Computed values

crystal & symmetry & case & functional & result \\
\hline
Cs2Re2S5 & R-3c & - & r²SCAN+rVV10 & theoretical Kane energy at the minimum direct band gap 0.00 eV \\
Li2CuAlAs2 & P-4m2, No. 115 & gap: HSE06, wavelength: 589, thickness: 500 & r2SCAN & theoretical Kane energy at the minimum direct band gap 2.22 eV \\
Li2ThCl6 & P-31m, No. 162 & gap: HSE06, wavelength: 589, thickness: 500 & r²SCAN+rVV10 & theoretical Kane energy at the minimum direct band gap 0.02 eV \\
Rb2Zn4As3H & P-3m1 & - & r²SCAN+D3 & theoretical Kane energy at the minimum direct band gap 0.43 eV \\
antimony sulfide bromide & Pnma, No. 62 & - & r²SCAN+rVV10 & theoretical Kane energy at the minimum direct band gap 0.27 eV; theoretical optical absorption edge minus bandgap 0.22 eV \\
beta-tetraphosphorus pentasulfide & - & - & r²SCAN+rVV10 & theoretical Kane energy at the minimum direct band gap 0.25 eV \\
LiMg4AlP4 & C2/m, No. 12 & gap: HSE06, wavelength: 589, thickness: 500 & r2SCAN & theoretical Kane energy at the minimum direct band gap 0.12 eV \\
LuInF6 & Fm-3m, No. 225 & gap: HSE06, wavelength: 300, thickness: 500 & r2SCAN & theoretical Kane energy at the minimum direct band gap 1.23 eV \\
W2O5Cl2 & Fmm2, No. 42 & - & r²SCAN+D4 & theoretical Kane energy at the minimum direct band gap 1.58 eV \\
β-lead monoxide & - & gap: HSE06, wavelength: 589, thickness: 500 & r²SCAN+rVV10 & theoretical Kane energy at the minimum direct band gap 2.67 eV \\
CsNbS3 & Cmc2_1, No. 36 & - & r²SCAN+rVV10 & theoretical Kane energy at the minimum direct band gap 0.00 eV \\
LiAgBeF4 & I-4, No. 82 & - & r²SCAN+rVV10 & theoretical Kane energy at the minimum direct band gap 0.00 eV \\